DFT results

rev-vdW-DF2 on r2SCAN+rVV10 geometries predicts that one NH3 molecule in amorphous SiO2 (remark: not checked against measurements; a learned potential made the glass) has a solution energy at the lowest site (from the free gas, negative if bound, median over 5 cells) of -0.74 eV. PBEsol gives the band of the antisymmetric deformation of CH3 bonded to C (mixed with the scissor of CH2 bonded to C and N; 7 modes per cell) at the reacting site after the step Si-H* + Hf(NEtMe)4 → Si-Hf(NEtMe)3* + HNEtMe on hydrogen-terminated silicon (111) with one hydrogen atom on every surface atom (1.2 nm² cell) (remark: not checked against measurements; the product may have lower forms) an infrared intensity (per cell, field normal to the surface) of 1.8 km/mol.